Computed values

## monoclinic Ba$_{3}$Ag$_{2}$Si$_{4}$ [#12]
r2SCAN meta-GGA results
N(E$_{F}$): 0.55 per eV per atom

## Ba2F5 [Ibam]
r2SCAN meta-GGA results
N(E$_{F}$): 0.13 per eV per atom

## tetragonal CrMn$_{2}$AlC [#123]
r2SCAN meta-GGA results
N(E$_{F}$): 0.41 per eV per atom

## orthorhombic SrCaCuGeSi$_{2}$ [#69]
r2SCAN meta-GGA results
N(E$_{F}$): 0.14 per eV per atom

## hexagonal NaZn$_{5}$ [#191]
r2SCAN meta-GGA results
N(E$_{F}$): 0.24 per eV per atom

## monoclinic Cu$_{2}$SnS$_{3}$ [#9]
r2SCAN meta-GGA results
N(E$_{F}$): 0.006 per eV per atom

## MnFeRh6 [P4/mmm]
r2SCAN meta-GGA results
N(E$_{F}$): 0.88 per eV per atom

## rhombohedral Sr2ScTeO6 [#148]
r2SCAN meta-GGA results
N(E$_{F}$): 0.30 per eV per atom

## orthorhombic Ba$_{5}$Ga$_{2}$As$_{6}$ [#55]
r2SCAN+rVV10 results
N(E$_{F}$): 0.048 per eV per atom

## tetragonal EuOBr [#129]
r2SCAN+rVV10 results
N(E$_{F}$): 0.25 per eV per atom

## Zr2Nb3Ga4 [P21/c]
r2SCAN meta-GGA results
N(E$_{F}$): 0.54 per eV per atom

## cubic VMnFe$_{6}$ [#200]
r2SCAN meta-GGA results
N(E$_{F}$): 0.57 per eV per atom

## MgPd14Sb [P4/mmm]
r2SCAN meta-GGA results
N(E$_{F}$): 1.04 per eV per atom

## tetragonal ZrRh$_{4}$Al$_{5}$ [#123]
r2SCAN meta-GGA results
N(E$_{F}$): 0.28 per eV per atom

## Sc6Ga2C [Fm-3m]
r2SCAN meta-GGA results
N(E$_{F}$): 0.67 per eV per atom

## tetragonal Nb$_{2}$Ru$_{5}$GaB$_{2}$ [#127]
r2SCAN meta-GGA results
N(E$_{F}$): 0.43 per eV per atom

## orthorhombic Ni$_{3}$AsSe [#26]
r2SCAN meta-GGA results
N(E$_{F}$): 0.74 per eV per atom

## Sr4ZnGa [P-1]
r2SCAN meta-GGA results
N(E$_{F}$): 0.66 per eV per atom

## orthorhombic Ti$_{3}$SnH$_{2}$ [#40]
r2SCAN meta-GGA results
N(E$_{F}$): 0.57 per eV per atom

## orthorhombic vanadium molybdenum manganese boride (V2MoMnB4) [#25]
r2SCAN meta-GGA results
N(E$_{F}$): 0.33 per eV per atom

## tetragonal Hf$_{2}$BiSb [#99]
r2SCAN meta-GGA results
N(E$_{F}$): 0.58 per eV per atom

## monoclinic MgTi$_{3}$Se$_{6}$ [#11]
r2SCAN+rVV10 results
N(E$_{F}$): 0.23 per eV per atom

## hcp Tl
r2SCAN meta-GGA results
N(E$_{F}$): 0.41 per eV per atom

## orthorhombic TbCoSn [#62]
r2SCAN meta-GGA results
N(E$_{F}$): 0.51 per eV per atom

## hexagonal Hf$_{4}$AlGeC$_{2}$ [#187]
r2SCAN meta-GGA results
N(E$_{F}$): 0.35 per eV per atom

## Sr2Ag2BiSb [P-6m2]
r2SCAN+rVV10 results
N(E$_{F}$): 0.006 per eV per atom

## tetragonal YAu$_{2}$Ge$_{2}$ [#139]
r2SCAN meta-GGA results
N(E$_{F}$): 0.24 per eV per atom

## hexagonal LaYMg$_{6}$ [#187]
r2SCAN meta-GGA results
N(E$_{F}$): 0.84 per eV per atom

## Ni13Ga3Ge6 [P3121]
r2SCAN meta-GGA results
N(E$_{F}$): 0.42 per eV per atom

## monoclinic NiRhO$_{4}$ [#10]
r2SCAN+U results
N(E$_{F}$): 0.45 per eV per atom

## monoclinic Cu$_{5}$O$_{4}$(PO$_{4}$)$_{2}$ [#14]
r2SCAN meta-GGA results
N(E$_{F}$): 0.13 per eV per atom

## CrNiRh2 [P4/mmm]
r2SCAN meta-GGA results
N(E$_{F}$): 0.96 per eV per atom